{"compound": "SnPt2S2Se4", "space_group": "Cm", "system": "neutral Sn-on-Pt antisite (next to 6 Se), 36-atom cell, from the pure elements", "method": "rVV10", "formation energy [eV]": 0.18}
{"compound": "Ga3BN2As2", "space_group": "Cm, monoclinic", "system": "neutral vacancy on the As sublattice (next to 2 B and 2 Ga), supercell size: 32 atoms, reference: pure elements", "method": "PET-OMat-S (machine-learned potential)", "formation energy [eV]": 1.97}
{"compound": "Sn2InPt9", "space_group": "P4/mmm, tetragonal", "system": "neutral vacancy on the Pt sublattice (site 3 of 4), supercell size: 24 atoms, reference: pure elements", "method": "r²SCAN", "formation energy [eV]": 1.08}
{"compound": "ordered Mg0.25Cd0.75O", "space_group": "Cmmm, orthorhombic", "system": "neutral vacancy on the Cd sublattice (site 1 of 2), supercell size: 32 atoms, reference: pure elements", "method": "r²SCAN", "formation energy [eV]": 3.69}